Calculated properties

1. silicon, nitrogen–tin complex (N_i–Sn_Si), charge -1, Cs symmetry: RPBE at r2SCAN's lattice N–Si separation averaged over 3 neighbours of the defect's nitrogen atom (64-site supercell, single-k-point sampling) 1.761 Å